Calculated properties

Zr4Ir7Sn6 [Im-3m] / DFT-r2SCAN / formation energy -0.6 eV/atom
Ca3Cu2Sn3 [Cmcm] / DFT-r2SCAN / plasma frequency 3.48 eV / rms Fermi velocity 5.67 ×10⁵ m/s / resistivity times mean free path 23.9 ×10⁻¹⁶ Ω m² / lowest plasma frequency 2.79 eV / highest plasma frequency 4.27 eV / resistivity times mean free path along best axis 15.2 ×10⁻¹⁶ Ω m²
La2NiRhBi4 [P-4m2] / r2SCAN+rVV10 / interband ε2 (3 eV) 9.3 / interband ε2 (5 eV) 9.3
FeNiRh2 [P4/mmm] / DFT-r2SCAN / reflectance (450 nm) 68 % / reflectance (550 nm) 70 % / reflectance (633 nm) 69 % / reflectance (650 nm) 69 %